Calculated properties

Within the study of adsorption in HSE06+D4 (starting from r2SCAN's structures), the (11-20) surface of ScInTe3 (space group R3m) (slab: large) (remark: at this coverage) is found to have an energy of adsorption of hydrogen from D4-corrected HSE06 of 0.56 eV.
The (110) surface plane of Ba3SrO4 (space group Pm-3m) was studied in DFT-r2SCAN, where its surface energy γ equals 0.62 J m⁻².
Within the study of a defect (r2SCAN, against HSE06's band edges, with one trapped carrier's self-interaction removed), a scandium-for-hafnium substitution (Sc_{Hf}) in Hf(CN2)2 (hafnium carbodiimide) (space group Pbcn) is found to have a formation energy of the defect with the Fermi level at mid-gap, under growth conditions that favour it of 0.79 eV.
A neutral Al vacancy in NaAlW2O8 (space group P2/c) was studied in r2SCAN+U, where its vacancy-induced change in total magnetic moment equals 1 μ_B.
Within r2SCAN+rVV10, Y4BS3 (space group R-3m) is found to have an average surface energy γ_avg of the Wulff particle of 0.95 J m⁻², a dominant facet family's share of the equilibrium crystal shape (ECS) area of 71 %, a Wulff shape flatness of 1, an elongation of the Wulff polyhedron of 1.3, a Wulff shape sphericity Ψ of 0.86 and a formation energy of a 5 nm nanoparticle of -1.638 eV/atom.
Al2MoO6 (space group P42/mnm) was studied in r2SCAN for the defects, against the other code's G0W0 band edges, where its p-type pinning level above the G0W0 valence band edge equals 1.47 eV and its n-type pinning energy below the G0W0 conduction band minimum equals -0.47 eV.
The (100) surface plane of Mg2SiSe4 (space group Pnma) was studied in r2SCAN+rVV10, where its surface energy γ equals 0.45 J m⁻².
Within DFT-r2SCAN, La2ZnO4 (space group Cmce) is found to have an average volume per atom of 14.0 Å3/atom.
Ga14AlTiO24 (space group P1) was studied in DFT-r2SCAN, where its ΔHf equals -2.22 eV/atom.
Within DFT-r2SCAN, Sr2Cu(PO4)2 (space group C2/m) is found to have a bulk modulus B0 of 74 GPa.
Within r2SCAN+U, ilmenite-type CuVO3 (space group R-3) is found to have a rigidity modulus of 31 GPa and a Young modulus of 86 GPa.
The (20-1) surface of WTe16Se7O56 (space group Cm) was studied in r2SCAN+rVV10, where its surface energy γ equals 0.36 J m⁻².
Within DFT-PBEsol, a fluorine interstitial defect (F_{i}) in half-Heusler NiZnSb is found to have an interstitial fluorine binding energy of 0.82 eV, a change in cell volume induced by one extra fluorine atom of 6.4 Å³ and a change in total magnetization of the cell upon insertion of one F atom of 0.00 μ_B.
Within DFT-r2SCAN, Ni3(BO3)2 (space group Pnnm) is found to have a maximum local moment m_max of 1.66 μ_B, a saturation magnetisation μ_0M_s of 0.00 T and a ferromagnetic stabilization energy relative to the lowest competing magnetic order of -9 meV per magnetic atom.
ZrCuCd (space group Cmcm) was studied in DFT-r2SCAN, where its average volume per atom equals 18.4 Å3/atom.
The (011) surface of beta-Al2TiO5 (space group Cmcm) was studied in the study of adsorption in HSE06+D4 (starting from r2SCAN's structures), where its energy of adsorption of hydrogen from D4-corrected HSE06 equals -0.169 eV.
MoPt2-type WPt2 was studied in DFT-r2SCAN, where its D_calc equals 20.97 g/cm3, its decomposition energy (negative if stable) equals -76 meV/atom, its E_coh equals 6.78 eV/atom and its total density of states (TDOS) at EF equals 0.55 per eV per atom.
Fe5Ni6Si (space group C2/m) was studied in DFT-r2SCAN, where its elongation of the Wulff polyhedron equals 1, its Wulff shape flatness equals 1.04, its average surface energy γ_avg of the Wulff particle equals 2.197 J m⁻², its formation energy of a 5 nm nanoparticle equals 0.030 eV/atom and its Wulff shape sphericity Ψ equals 0.93.
Ba6GeO8 (space group Fm-3m) was studied in DFT-HSE06, where its theoretical E_gap equals 2.12 eV.
Within DFT-HSE06, CsAuSnSe3 (space group C2/m) is found to have a theoretical minimum vertical gap between the valence and conduction bands of 1.91 eV and a bandgap calculated with spin–orbit coupling (SOC) of 1.82 eV.
Within DFT-r2SCAN, interstitial O in Mn2Fe7 (space group P-3m1) is found to have a change in cell volume induced by one extra oxygen atom of 7.1 Å³ and a change in total magnetization of the cell upon insertion of one O atom of 0.51 μ_B.
Within the study of doping limits (r2SCAN+rVV10, against HSE06's band edges), tellurite (tellurium(IV) oxide) is found to have an n-type Fermi-level pinning position below the conduction band edge of 0.41 eV and a p-type doping limit above the VBM of 0.61 eV.
The (10-2) surface of Rh7In3 (space group P21/m) was studied in RPBE (remark: on (10−2), C next to Rh, O to In and Rh), where its RPBE energy of CO2 fragments coadsorbed on neighboring sites equals 0.28 eV.
Within DFT-PBEsol, stannite-type Cu2HgSnTe4 is found to have a net magnetization of 0.00 μ_B/atom.